Within PET-OMat-S (machine-learned potential), Co3Rh in P-6m2 is found to have a formation energy of 0.04 eV per atom.
ordered Mg0.25Zn0.75S0.5Te0.5 in R3m was studied in PBEsol, where its formation energy equals -0.61 eV per atom.
Ti6RuTeSe in P-62m was studied in PBEsol, where its formation energy equals -0.59 eV per atom.
Within r2SCAN, AlIr2Nb in Fm-3m is found to have a formation energy of -0.60 eV per atom.
Within MS2, Au2GeS2Se2Zn in Fmm2 (remark: doubtful: it includes the strain energy of another functional's geometry) is found to have a formation energy of -0.11 eV per atom.
SnSiC4N8 in P-43m was studied in PBEsol (remark: doubtful: two programs disagree under PBEsol), where its formation energy equals 0.03 eV per atom.
NbPt7 in Fm-3m was studied in TM, where its formation energy equals -0.29 eV per atom.
Within HSE06, Y2TeS in R3m is found to have a formation energy of -1.92 eV per atom.
CuInSSe in C2 (ordered, space group P1, 50% unlike pairs) was studied in r2SCAN, where its formation energy equals -0.54 eV per atom.
Within LDA, C18H4I4N4S4 in P-1 (remark: doubtful: it includes the strain energy of another functional's geometry) is found to have a formation energy of 0.12 eV per atom.
Within r2SCAN, Al3PAs2 in I-4m2 is found to have a formation energy of -0.66 eV per atom.
Within vdW-DF2, magnesium hafnate in P4mm (remark: doubtful: it relaxed to a cell whose proportions differ from the given one's by over 8%) is found to have a formation energy of -3.23 eV per atom.
Within PBEsol, AlKSTe in I2_12_12_1 is found to have a formation energy of -0.96 eV per atom.
MnCu2Zn in P4/mmm was studied in HSE06 (remark: doubtful: it includes the strain energy of another functional's geometry), where its formation energy equals 0.01 eV per atom.
BrO6SrTl in P312 was studied in LDA, where its formation energy equals -0.94 eV per atom.
Within HSE06, Pd2PtSc in P4/mmm is found to have a formation energy of -1.10 eV per atom.